Computed values

rev-vdW-DF2 predicts that SiClCH₂CHCH₂ on the Si-terminated (111) surface of CoSi₂ has a nearest-neighbour C_ads–Si_surf distance of 1.96 Å, a nearest-neighbour C_ads–Co_surf distance of 2.20 Å, a nearest-neighbour Si_ads–Co_surf distance of 2.24 Å, a shortest Si_ads–Si_surf distance of 2.37 Å, a r_max(C–C), adsorbate-internal bonds of 1.55 Å and a d_C–Si of the adsorbed species of 1.90 Å.
rev-vdW-DF2 predicts that CH3C(CH2)N adsorbed on Si-terminated hexagonal MoSi2(10-11) has a nearest-neighbour C_ads–Si_surf distance of 1.99 Å, a nearest-neighbour N_ads–Si_surf distance of 1.83 Å, a nearest-neighbour N_ads–Mo_surf distance of 2.16 Å, a length of the longest C-H bond within the adsorbed species of 1.11 Å, a C–C bond length in the adsorbate of 1.50 Å and a d_C–N of the adsorbed species of 1.30 Å.
rev-vdW-DF2 gives SiCl2CH2CHCH2 adsorbed on Si-terminated NiSi2(111) a nearest-neighbour C_ads–Si_surf distance of 1.95 Å, a shortest Si_ads–Si_surf distance of 2.34 Å, a r_max(C–C), adsorbate-internal bonds of 1.57 Å, a d_C–Si of the adsorbed species of 1.89 Å and a length of the longest Si-Cl bond within the adsorbed species of 2.09 Å.
rev-vdW-DF2 predicts that CH(ads) on (Ni,Si)-terminated NiSi(111) (Si precoverage = 7.8 atoms/nm²) (cell cross-section 1.16 nm^2) (remark: the surface itself rearranges) has a nearest-neighbour C_ads–Si_surf distance of 1.89 Å and a d_C–H of the adsorbed species of 1.10 Å.
rev-vdW-DF2 predicts that COH adsorbed on Si-terminated TiSi₂(111) (Strukturbericht C54) has a nearest-neighbour C_ads–Si_surf distance of 1.92 Å, a nearest-neighbour C_ads–Ti_surf distance of 2.17 Å, a d_C–O of the adsorbed species of 1.42 Å and a d_O–H of the adsorbed species of 0.98 Å.